hybrid DFT (HSE06) gives the nitrogen-decorated oxygen vacancy close to the a-Al<sub>2</sub>O<sub>3</sub>/bixbyite-In<sub>2</sub>O<sub>3</sub>(001) interface (z = 1.2 Å into amorphous Al<sub>2</sub>O<sub>3</sub>, with z = 0 at interface 1) (remark: one site in one model; shallow levels aren't counted) an energetically favoured defect charge with the Fermi level at the VB edge of bixbyite-type In<sub>2</sub>O<sub>3</sub> of 3 e and a most stable charge state for E<sub>F</sub> at the bixbyite In<sub>2</sub>O<sub>3</sub> CBM of -1 e.